Relaxed structures from a DFT study of these cases:
- Al on Ga's site with added F near the interface of amorphous HfO2 on amorphous InGaZnO4
- Al on Ga's site near the interface of amorphous HfO2 on amorphous InGaZnO4

They can include metastable forms and reference structures, such as a clean host or a free molecule. Learned potentials proposed many of the starting structures, and made any amorphous part.

A periodic cell (AlFGa19Hf40In20O160Zn20, net moment 1 μB), relaxed in r2SCAN:
261
Lattice="11 0 0 0 11 0 0 0 26.3517" pbc="T T T"
O 7.883 1.055 0.061
O 6.052 8.403 0.107
In 1.728 9.316 0.229
O 4.379 5.711 0.437
O 5.192 0.089 0.468
Ga 0.868 4.34 0.714
O 3.438 8.266 0.671
In 9.549 2.152 0.895
O 10.382 5.601 0.88
Zn 5.239 2.029 0.992
O 0.211 7.965 1.12
O 7.634 9.78 1.532
Zn 6.978 7.495 1.586
O 7.184 5.426 1.679
In 4.848 9.563 1.815
O 0.747 10.295 1.848
In 1.887 1.042 1.896
In 9.699 9.555 1.855
O 0.747 2.838 1.978
O 1.843 5.362 1.99
Zn 7.269 0.6 2.061
O 3.658 2.155 2.187
Ga 8.997 5.512 2.223
In 3.642 6.598 2.209
O 8.784 7.454 2.303
O 6.616 2.418 2.369
Ga 0.655 6.771 2.471
O 9.225 3.666 2.636
O 9.255 0.863 2.653
O 5.364 7.744 2.786
O 3.208 10.448 2.825
Zn 2.951 3.774 2.891
Zn 6.196 4.213 2.887
O 1.988 7.827 3.131
O 5.851 10.854 3.395
O 4.514 4.868 3.464
O 10.462 5.932 3.639
Ga 1.625 9.618 3.569
Zn 4.244 0.944 3.698
Zn 8.151 2.45 3.845
In 0.101 3.845 3.786
O 10.327 9.289 3.924
O 1.226 0.62 4.089
O 7.666 5.978 4.526
In 9.121 7.597 4.513
In 10.192 0.373 4.587
O 1.992 3.985 4.581
In 5.789 7.175 4.756
Ga 6.843 10.372 4.836
O 3.673 6.796 4.933
O 6.79 3.256 5.046
O 7.292 8.644 4.991
O 8.173 0.664 5.235
O 10.186 2.629 5.184
O 3.748 1.741 5.377
O 2.072 9.432 5.431
In 3.652 4.784 5.55
Ga 7.271 4.806 5.891
In 2.027 0.634 6.072
Zn 5.435 2.158 6.059
Ga 2.99 7.987 6.102
O 5.973 0.077 6.324
O 5.644 5.594 6.32
O 9.904 7.513 6.475
O 10.963 10.734 6.487
O 4.753 8.443 6.697
Zn 0.386 8.786 6.749
Ga 10.623 3.042 6.931
Ga 7.733 0.969 7.085
O 0.077 4.753 7.396
O 8.337 4.893 7.401
O 1.808 7.403 7.364
Ga 4.87 10.117 7.438
O 0.998 1.921 7.59
O 3.28 4.462 7.57
Ga 9.777 6.086 7.579
O 6.45 2.229 7.71
Zn 5.556 6.945 7.737
O 3.153 10.745 7.685
O 9.181 2.161 7.761
Zn 1.743 5.588 8.077
O 8.443 10.589 8.085
In 10.401 0.373 8.423
O 7.178 7.255 8.727
O 0.59 9.495 8.804
In 7.785 3.461 8.926
O 5.741 10.365 9.027
Zn 2.009 2.271 9.158
O 4.497 6.413 9.24
Ga 2.347 10.004 9.204
Ga 4.195 4.523 9.26
O 10.296 6.636 9.324
In 7.602 9.158 9.284
Zn 5.475 1.395 9.423
O 3.927 2.67 9.556
O 3.601 8.857 9.884
O 6.103 4.471 10.015
O 2.366 5.381 10.085
Ga 10.951 8.29 10.072
O 2.125 0.453 10.256
O 7.133 1.949 10.28
O 10.123 0.912 10.377
Ga 3.126 7.109 10.531
O 9.002 3.944 10.604
In 6.308 6.59 10.601
O 9.319 8.985 10.568
Ga 9.63 5.666 10.77
Ga 4.918 9.814 10.838
O 1.369 2.748 10.946
O 1.415 7.916 11.139
O 6.439 8.786 11.124
O 4.96 0.585 11.249
In 8.335 0.68 11.324
Zn 0.642 0.538 11.562
In 3.362 1.844 11.576
Ga 1.704 4.404 11.639
O 8.204 6.447 11.613
Zn 6.764 3.37 11.706
O 4.503 6.734 11.825
O 0.001 5.21 11.906
O 3.499 3.936 12.153
In 9.847 3.244 12.494
F 3.965 9.268 12.537
In 8.761 8.42 12.551
O 0.33 9.893 12.577
O 7.902 2.16 12.87
Ga 4.453 5.272 12.899
O 8.292 10.48 12.949
Al 1.113 8.342 12.988
O 6.19 4.575 13.141
O 10.783 1.551 13.158
O 2.656 1.007 13.336
O 2.026 6.751 13.434
O 10.527 7.517 13.373
O 1.171 3.907 13.597
Zn 5.841 8.815 13.598
Zn 7.736 5.848 13.729
O 7.32 7.711 13.819
O 5.633 10.774 13.845
Zn 10.229 10.72 13.899
O 9.376 4.647 13.982
Hf 0.266 5.735 14.134
Zn 3.499 10.445 14.191
Hf 1.408 2.1 14.472
Hf 7.312 0.927 14.553
O 1.928 8.926 14.638
O 4.278 5.571 14.728
O 5.61 2.294 15.103
Hf 3.034 7.218 15.221
O 4.748 8.372 15.232
Hf 5.677 4.266 15.402
O 8.881 10.883 15.353
O 0.613 0.322 15.492
O 8.373 2.391 15.683
O 7.34 5.255 15.688
O 1.673 5.736 15.799
O 2.826 2.636 15.864
O 0.034 2.791 15.906
O 10.211 6.025 15.9
O 6.127 10.921 16.009
O 3.335 10.794 16.107
Hf 9.184 4.262 16.169
Hf 9.911 1.159 16.522
Hf 4.506 1.332 16.581
Hf 1.328 9.778 16.68
Hf 5.827 9.022 16.846
O 7.51 8.045 16.931
O 2.426 7.921 17.095
O 10.82 8.291 17.104
O 5.377 4.277 17.335
Hf 0.606 6.438 17.415
Hf 1.743 3.361 17.496
O 10.886 4.356 17.63
O 10.437 10.627 17.802
O 8.307 4.627 17.948
O 5.059 7.401 17.874
O 5.84 1.497 18.094
Hf 6.768 6.103 18.126
Hf 9.051 8.776 18.124
O 9.312 2.004 18.276
O 3.458 2.304 18.287
O 2.208 10.292 18.36
O 2.109 5.165 18.539
O 5.085 9.917 18.584
O 7.937 10.4 18.568
O 1.011 2.014 18.704
Hf 3.51 8.522 19.016
Hf 5.218 3.247 19.174
O 8.116 7.194 19.186
Hf 9.824 3.797 19.284
O 10.585 6.14 19.299
Hf 9.657 0.452 19.619
Hf 2.541 0.86 19.7
O 5.835 5.313 19.683
O 1.648 7.787 19.675
Hf 6.3 0.264 19.772
O 9.976 8.931 19.963
O 6.834 2.532 20.196
O 4.545 1.286 20.399
Hf 1.376 5.778 20.36
O 8.625 4.795 20.517
O 0.489 0.185 20.614
O 4.254 7.612 20.649
O 2.97 9.938 20.621
O 9.675 2.23 20.745
O 0.414 4.053 20.724
O 4.144 3.851 20.792
O 8.11 0.178 20.924
Hf 9.256 6.701 20.889
Hf 0.775 9.138 21.041
O 2.256 2.009 21.403
O 5.981 9.932 21.465
Hf 4.668 5.737 21.579
Hf 7.556 3.564 21.749
O 0.153 7.028 21.744
Hf 0.36 2.255 21.869
O 7.91 7.829 21.859
O 2.545 5.943 21.974
Hf 4.122 2.347 22.323
O 6.503 5.217 22.273
Hf 4.17 9.231 22.256
Hf 7.898 9.781 22.391
O 2.071 8.691 22.602
O 10.078 9.553 22.564
O 4.019 0.23 22.844
O 6.164 2.441 22.889
O 8.939 5.613 22.852
O 5.079 7.392 23.086
O 4.145 4.299 23.21
O 8.735 2.876 23.256
O 0.598 0.822 23.447
Hf 1.527 6.961 23.441
O 0.411 3.407 23.52
Hf 7.246 6.723 23.555
O 8.514 0.114 24.012
O 7.253 8.763 24.115
O 3.263 2.128 24.303
Hf 9.688 4.421 24.344
Hf 10.399 10.418 24.369
O 3.956 9.269 24.511
O 6.12 0.308 24.565
Hf 7.319 1.99 24.569
O 0.089 6.023 24.592
O 2.945 6.341 24.701
Hf 4.124 0.245 24.868
O 5.888 5.843 24.881
O 0.608 8.63 24.883
Hf 1.198 2.066 24.994
Hf 3.994 4.348 25.174
O 8.487 6.358 25.253
Hf 4.575 7.417 25.312
O 8.227 3.612 25.596
O 5.564 3.072 25.735
Hf 7.268 10.022 25.786
O 10.798 0.802 25.921
O 10.736 3.339 25.921
Hf 10.153 7.275 25.861
O 9.3 9.253 25.905
O 2.252 3.691 26.009
O 2.381 0.383 26.111
Zn 6.835 4.819 26.236

A periodic cell (AlFGa19Hf40In20O160Zn20, charge -1), relaxed in r2SCAN:
261
Lattice="11 0 0 0 11 0 0 0 26.3517" pbc="T T T"
O 7.88 1.064 0.072
O 6.045 8.409 0.114
In 1.728 9.321 0.229
O 4.374 5.717 0.445
O 5.196 0.092 0.471
Ga 0.859 4.345 0.717
O 3.432 8.269 0.681
In 9.551 2.147 0.903
O 10.375 5.602 0.879
Zn 5.242 2.03 1
O 0.209 7.966 1.125
O 7.629 9.782 1.54
Zn 6.974 7.492 1.584
O 7.176 5.422 1.686
In 4.849 9.562 1.814
In 1.881 1.045 1.894
In 9.695 9.557 1.858
O 0.745 10.295 1.851
O 0.743 2.84 1.98
O 1.837 5.367 1.99
Zn 7.271 0.602 2.069
O 3.654 2.155 2.184
Ga 8.992 5.51 2.22
In 3.64 6.599 2.221
O 8.779 7.451 2.302
O 6.615 2.413 2.382
Ga 0.65 6.774 2.474
O 9.221 3.663 2.632
O 9.261 0.854 2.658
O 5.365 7.744 2.789
O 3.207 10.453 2.817
Zn 2.944 3.774 2.881
Zn 6.203 4.206 2.908
O 1.982 7.829 3.136
O 5.845 10.85 3.393
O 4.51 4.856 3.461
O 10.457 5.93 3.638
Ga 1.628 9.623 3.566
Zn 4.24 0.945 3.696
In 0.093 3.842 3.789
Zn 8.164 2.445 3.865
O 10.323 9.281 3.925
O 1.221 0.624 4.09
O 7.664 5.967 4.53
In 9.118 7.589 4.515
In 10.191 0.359 4.597
O 1.984 3.983 4.569
In 5.789 7.173 4.759
Ga 6.838 10.366 4.832
O 3.672 6.792 4.907
O 6.782 3.252 5.045
O 7.292 8.639 4.983
O 8.169 0.653 5.234
O 10.148 2.626 5.169
O 3.744 1.748 5.372
O 2.097 9.445 5.416
In 3.644 4.782 5.54
Ga 7.264 4.797 5.898
In 2.033 0.624 6.074
Zn 5.435 2.142 6.059
Ga 2.989 7.983 6.08
O 5.962 0.065 6.314
O 5.639 5.592 6.314
O 9.886 7.502 6.478
O 10.97 10.717 6.49
O 4.754 8.425 6.68
Zn 0.376 8.772 6.764
Ga 10.588 3.032 6.92
Ga 7.73 0.937 7.093
O 1.793 7.391 7.319
O 0.062 4.745 7.356
O 8.329 4.861 7.404
Ga 4.88 10.091 7.446
O 3.265 4.488 7.55
O 0.978 1.922 7.552
Ga 9.756 6.069 7.577
O 6.448 2.204 7.71
Zn 5.569 6.941 7.737
O 3.167 10.74 7.685
O 9.169 2.137 7.766
Zn 1.717 5.59 8.068
O 8.464 10.547 8.051
In 10.405 0.352 8.438
O 7.198 7.23 8.719
O 0.599 9.464 8.793
In 7.771 3.433 8.951
O 5.782 10.325 9.007
Zn 1.971 2.317 9.114
O 4.506 6.417 9.236
Ga 2.35 10.014 9.209
Ga 4.179 4.537 9.251
O 10.323 6.59 9.311
In 7.613 9.139 9.283
Zn 5.438 1.382 9.378
O 3.891 2.693 9.5
O 3.603 8.861 9.874
O 6.097 4.457 10.011
O 2.356 5.403 10.054
Ga 10.972 8.251 10.062
O 2.012 0.483 10.194
O 7.083 1.925 10.299
O 10.057 0.875 10.385
Ga 3.133 7.117 10.531
O 9.336 8.925 10.548
O 9.038 3.903 10.581
In 6.315 6.572 10.6
Ga 9.643 5.628 10.76
O 1.338 2.795 10.899
Ga 4.909 9.796 10.886
O 4.811 0.587 11.088
O 1.427 7.896 11.136
O 6.442 8.774 11.119
In 8.269 0.648 11.359
Zn 0.586 0.491 11.547
In 3.287 1.879 11.51
Ga 1.7 4.431 11.623
O 8.21 6.402 11.595
Zn 6.716 3.317 11.735
O 4.515 6.74 11.818
O 0.004 5.2 11.913
O 3.5 3.97 12.094
In 9.829 3.203 12.501
In 8.8 8.367 12.54
F 3.872 9.299 12.53
O 0.389 9.877 12.598
O 7.902 2.131 12.883
Ga 4.433 5.286 12.907
O 8.418 10.416 12.945
Al 1.144 8.322 13.006
O 10.824 1.537 13.149
O 6.165 4.547 13.14
O 2.731 1.079 13.329
O 10.557 7.482 13.349
O 2.077 6.725 13.415
O 1.202 3.895 13.601
Zn 5.931 8.841 13.611
O 5.802 10.761 13.58
Zn 7.74 5.801 13.713
O 7.351 7.661 13.802
Zn 10.247 10.703 13.905
O 9.396 4.628 13.979
Hf 0.295 5.718 14.133
Zn 3.896 10.703 14.088
Hf 1.433 2.086 14.48
Hf 7.232 0.811 14.579
O 4.287 5.552 14.739
O 1.8 8.803 14.735
O 5.584 2.251 15.128
Hf 3.055 7.233 15.233
O 4.788 8.373 15.221
Hf 5.675 4.235 15.405
O 8.875 10.855 15.369
O 0.609 0.314 15.493
O 8.383 2.391 15.696
O 7.339 5.228 15.665
O 1.696 5.737 15.804
O 2.832 2.616 15.894
O 0.051 2.782 15.916
O 10.227 6.02 15.889
O 3.388 10.781 15.994
O 6.162 10.94 16.148
Hf 9.179 4.247 16.161
Hf 9.893 1.159 16.512
Hf 4.539 1.292 16.635
Hf 1.357 9.76 16.627
Hf 5.835 9.066 16.841
O 7.522 8.084 16.928
O 2.465 7.912 17.128
O 10.837 8.301 17.125
O 5.389 4.3 17.345
Hf 0.61 6.437 17.399
Hf 1.742 3.353 17.502
O 10.89 4.359 17.628
O 10.407 10.637 17.829
O 8.309 4.654 17.944
O 5.074 7.432 17.907
Hf 6.753 6.127 18.13
Hf 9.059 8.804 18.123
O 5.861 1.546 18.162
O 9.314 2.032 18.276
O 3.463 2.307 18.313
O 2.264 10.329 18.307
O 2.11 5.165 18.545
O 5.075 9.954 18.606
O 7.944 10.415 18.626
O 1.012 2.02 18.729
Hf 3.515 8.542 19.009
Hf 5.218 3.275 19.191
O 8.107 7.215 19.181
Hf 9.816 3.833 19.281
O 10.591 6.139 19.296
Hf 9.638 0.494 19.618
Hf 2.537 0.866 19.702
O 5.822 5.345 19.695
O 1.652 7.804 19.691
Hf 6.297 0.287 19.793
O 9.971 8.868 19.988
O 6.83 2.582 20.238
O 4.543 1.301 20.434
Hf 1.377 5.79 20.354
O 8.619 4.837 20.516
O 0.466 0.187 20.613
O 2.945 9.953 20.627
O 9.664 2.27 20.75
O 0.415 4.07 20.736
O 4.251 7.639 20.665
O 4.128 3.873 20.803
Hf 9.257 6.748 20.867
O 8.108 0.21 20.96
Hf 0.77 9.145 21.046
O 2.25 2.014 21.418
O 5.977 9.941 21.488
Hf 4.661 5.758 21.579
Hf 7.577 3.606 21.771
O 0.149 7.029 21.756
Hf 0.354 2.276 21.868
O 7.905 7.838 21.876
O 2.542 5.956 21.978
Hf 4.121 2.362 22.325
O 6.489 5.239 22.283
Hf 4.159 9.24 22.258
Hf 7.89 9.795 22.401
O 2.062 8.701 22.614
O 10.069 9.557 22.578
O 4.01 0.24 22.855
O 6.168 2.472 22.912
O 8.916 5.592 22.866
O 5.067 7.408 23.102
O 4.137 4.312 23.22
O 8.752 2.868 23.268
Hf 1.52 6.965 23.438
O 0.587 0.833 23.453
O 0.416 3.418 23.528
Hf 7.241 6.732 23.564
O 8.51 0.12 24.03
O 7.247 8.774 24.128
O 3.261 2.14 24.314
Hf 9.685 4.426 24.352
Hf 10.397 10.425 24.374
O 3.945 9.28 24.525
O 6.118 0.319 24.569
Hf 7.324 1.996 24.568
O 0.083 6.031 24.596
O 2.935 6.349 24.712
Hf 4.122 0.256 24.872
O 5.882 5.853 24.889
O 0.602 8.64 24.89
Hf 1.194 2.072 24.995
Hf 3.985 4.354 25.179
O 8.481 6.38 25.263
Hf 4.566 7.424 25.315
O 8.214 3.627 25.594
O 5.554 3.085 25.752
Hf 7.263 10.032 25.793
O 10.801 0.805 25.932
O 10.728 3.338 25.928
Hf 10.149 7.284 25.865
O 9.297 9.263 25.917
O 2.243 3.699 26.014
O 2.379 0.389 26.116
Zn 6.812 4.815 26.246

A periodic cell (AlFGa19Hf40In20O160Zn20, charge -1), relaxed in r2SCAN:
261
Lattice="11 0 0 0 11 0 0 0 26.3517" pbc="T T T"
O 7.86 1.049 0.05
O 6.049 8.399 0.11
In 1.725 9.319 0.232
O 4.38 5.713 0.443
O 5.179 0.09 0.453
Ga 0.878 4.354 0.716
O 3.436 8.269 0.675
In 9.51 2.185 0.877
O 10.382 5.613 0.897
Zn 5.241 2.029 0.991
O 0.207 7.98 1.12
O 7.624 9.79 1.534
Zn 6.986 7.514 1.601
O 7.184 5.439 1.702
In 4.848 9.575 1.813
O 0.749 10.312 1.844
In 1.883 1.06 1.899
In 9.699 9.588 1.858
O 0.777 2.871 1.992
O 1.849 5.39 1.982
Zn 7.273 0.614 2.061
O 3.666 2.166 2.188
Ga 8.998 5.532 2.247
In 3.65 6.611 2.223
O 6.644 2.444 2.331
O 8.795 7.477 2.306
Ga 0.656 6.789 2.471
O 9.268 0.871 2.633
O 9.236 3.68 2.641
O 5.372 7.767 2.79
O 3.207 10.464 2.811
Zn 2.952 3.781 2.898
Zn 6.195 4.215 2.92
O 1.983 7.849 3.136
O 5.848 10.883 3.383
O 4.505 4.891 3.465
O 10.467 5.952 3.646
Ga 1.628 9.643 3.576
Zn 4.224 0.947 3.71
Zn 8.168 2.463 3.848
In 0.111 3.867 3.794
O 10.344 9.321 3.925
O 1.238 0.649 4.092
O 7.681 6.022 4.53
In 9.142 7.633 4.523
In 10.212 0.4 4.603
O 2 4.027 4.584
In 5.808 7.229 4.771
Ga 6.854 10.418 4.824
O 3.692 6.86 4.927
O 6.769 3.308 4.991
O 7.314 8.693 4.974
O 8.185 0.715 5.214
O 10.182 2.659 5.186
O 3.744 1.758 5.384
O 2.132 9.492 5.42
In 3.644 4.853 5.555
Ga 7.269 4.834 5.878
Zn 5.445 2.182 6.038
In 2.048 0.64 6.106
Ga 3.022 8.047 6.115
O 5.978 0.126 6.293
O 5.652 5.635 6.313
O 9.921 7.553 6.478
O 0.003 10.761 6.501
O 4.786 8.485 6.709
Zn 0.406 8.828 6.808
Ga 10.613 3.085 6.935
Ga 7.756 0.987 7.092
O 0.082 4.8 7.382
O 8.356 4.884 7.364
O 1.822 7.47 7.359
Ga 4.921 10.159 7.471
O 0.996 1.965 7.58
O 3.286 4.619 7.575
Ga 9.754 6.118 7.572
O 6.477 2.278 7.676
Zn 5.584 6.976 7.745
O 3.191 10.757 7.741
O 9.197 2.182 7.776
O 8.529 10.588 8.002
Zn 1.718 5.675 8.113
In 10.441 0.412 8.463
O 7.257 7.25 8.653
O 0.668 9.556 8.844
In 7.787 3.497 8.932
O 5.868 10.451 8.977
Zn 1.958 2.398 9.151
In 7.625 9.186 9.205
Ga 4.177 4.628 9.285
O 4.534 6.543 9.299
O 10.316 6.654 9.295
Ga 2.44 10.083 9.323
Zn 5.459 1.459 9.353
O 3.879 2.773 9.497
O 6.098 4.527 10.004
Ga 10.96 8.318 10.049
O 2.426 5.484 10.095
O 3.692 9.027 10.153
O 2.008 0.558 10.269
O 7.134 1.989 10.276
O 10.075 0.933 10.426
O 9.068 3.964 10.544
O 9.329 9.011 10.532
In 6.36 6.649 10.57
Ga 3.172 7.24 10.611
Ga 9.663 5.691 10.751
O 1.309 2.891 10.921
O 6.566 8.796 11.025
O 4.883 0.744 11.079
O 1.373 7.851 11.099
Ga 5.06 9.924 11.202
In 8.274 0.671 11.356
In 3.289 1.934 11.522
Zn 0.58 0.412 11.595
Ga 1.737 4.519 11.636
O 8.226 6.439 11.592
Zn 6.731 3.345 11.717
O 0.007 5.216 11.904
O 4.581 6.871 11.934
O 3.52 4.021 12.103
In 9.956 3.203 12.379
In 8.778 8.442 12.53
O 0.161 9.807 12.6
F 2.743 9.166 12.756
O 7.902 2.158 12.884
Ga 4.462 5.327 12.909
Al 1.164 8.333 12.994
O 8.187 10.494 13.015
O 6.181 4.564 13.134
O 5.169 10.04 13.061
O 10.79 1.498 13.17
O 2.686 1.071 13.305
O 10.529 7.445 13.312
O 2.045 6.648 13.434
O 1.178 3.876 13.581
Zn 5.783 8.386 13.644
Zn 7.819 5.756 13.668
O 7.433 7.611 13.855
O 9.418 4.552 13.956
Zn 10.22 10.684 13.969
Hf 0.248 5.716 14.115
Zn 3.582 10.453 14.058
Hf 1.413 2.083 14.454
Hf 7.381 0.917 14.604
O 4.265 5.501 14.748
O 1.569 8.628 14.905
O 5.615 2.221 15.057
Hf 2.95 7.122 15.285
O 4.691 8.216 15.292
Hf 5.678 4.209 15.374
O 8.913 10.846 15.42
O 0.628 0.284 15.521
O 7.353 5.171 15.642
O 8.392 2.326 15.698
O 6.09 10.825 15.808
O 2.847 2.579 15.854
O 0.053 2.771 15.918
O 1.661 5.603 15.859
O 10.199 5.997 15.893
O 3.338 10.699 15.973
Hf 9.188 4.241 16.158
Hf 4.494 1.233 16.518
Hf 9.961 1.135 16.567
Hf 1.256 9.684 16.685
Hf 5.797 9.022 16.799
O 7.479 8.037 16.937
O 2.397 7.81 17.199
O 10.761 8.23 17.199
O 5.394 4.266 17.322
Hf 0.579 6.387 17.438
Hf 1.741 3.34 17.465
O 10.868 4.324 17.643
O 10.427 10.588 17.84
O 8.302 4.612 17.942
O 5.06 7.386 17.914
O 5.815 1.457 18.048
Hf 6.723 6.083 18.132
Hf 9.003 8.739 18.157
O 9.301 1.984 18.295
O 3.443 2.272 18.265
O 2.26 10.259 18.314
O 5.069 9.906 18.541
O 2.092 5.117 18.572
O 7.923 10.393 18.591
O 0.999 1.967 18.652
Hf 3.498 8.487 19.006
Hf 5.187 3.205 19.136
O 8.086 7.159 19.198
Hf 9.8 3.793 19.293
O 10.569 6.093 19.326
Hf 9.624 0.436 19.635
Hf 2.52 0.824 19.661
O 5.816 5.278 19.692
O 1.631 7.762 19.718
Hf 6.276 0.243 19.753
O 9.938 8.868 20.006
O 6.81 2.492 20.159
O 4.522 1.257 20.375
Hf 1.365 5.749 20.377
O 8.609 4.781 20.545
O 0.464 0.156 20.604
O 2.945 9.914 20.619
O 0.403 4.019 20.733
O 4.237 7.585 20.663
O 9.648 2.215 20.763
O 4.138 3.82 20.784
O 8.08 0.175 20.942
Hf 9.242 6.701 20.907
Hf 0.76 9.11 21.052
O 2.238 1.978 21.378
O 5.958 9.91 21.451
Hf 4.659 5.708 21.579
Hf 7.514 3.526 21.723
O 0.142 7.005 21.769
Hf 0.351 2.23 21.862
O 7.873 7.821 21.86
O 2.534 5.916 21.992
Hf 4.153 9.208 22.245
Hf 4.095 2.319 22.305
O 6.499 5.194 22.28
Hf 7.875 9.772 22.396
O 2.056 8.675 22.615
O 10.05 9.538 22.58
O 4.001 0.209 22.834
O 6.133 2.408 22.867
O 8.945 5.651 22.875
O 5.072 7.377 23.095
O 4.137 4.279 23.208
O 8.678 2.902 23.265
O 0.588 0.808 23.451
O 0.377 3.389 23.517
Hf 1.516 6.945 23.45
Hf 7.233 6.716 23.558
O 8.497 0.111 24.014
O 7.242 8.753 24.122
O 3.239 2.11 24.285
Hf 9.674 4.42 24.347
Hf 10.38 10.415 24.375
O 3.941 9.257 24.514
O 6.103 0.297 24.551
Hf 7.277 1.995 24.575
O 0.082 6.015 24.614
O 2.943 6.33 24.708
Hf 4.105 0.235 24.857
O 5.879 5.823 24.884
O 0.595 8.627 24.891
Hf 1.184 2.064 24.996
Hf 3.999 4.348 25.172
O 8.469 6.344 25.279
Hf 4.57 7.412 25.319
O 8.233 3.596 25.632
O 5.562 3.052 25.711
Hf 7.255 10.024 25.786
O 10.771 0.818 25.919
O 10.741 3.357 25.929
Hf 10.141 7.274 25.876
O 9.286 9.254 25.911
O 2.256 3.688 26.003
O 2.365 0.387 26.106
Zn 6.861 4.847 26.251
